r2SCAN run on InGaZnO4 in the amorphous phase, O atom (bonded to 1 In, 1 Ga and 2 Zn; 3.23 Å from the defect) at an O vacancy holding one H (charge -1; as H on metal; the missing O was bonded to 1 In, 1 Ga and 1 Zn; nearest metals In at 1.5 Å, Ga at 1.6 Å, Ga at 2.6 Å, Ga at 3.5 Å and Ga at 3.6 Å) (remark: such values missed their lab check; a learned potential made the glass; the structure isn't a minimum in HSE06; metals trap two of the electrons, and in HSE06 such forms are almost never as stable as charge +1) finished: quadrupole coupling C_Q of ¹⁷O = -2.38 MHz, field-gradient asymmetry η = 0.88
r²SCAN with semicore states run on a-InGaZnO (In:Ga:Zn = 1:1:2), O atom (bonded to 1 In, 1 Ga and 2 Zn at 1.88 to 2.26 Å), defect-free quenched configuration #6 (remark: such values missed their lab check; a learned potential made the glass) finished: quadrupole coupling C_Q of ¹⁷O = 2.58 MHz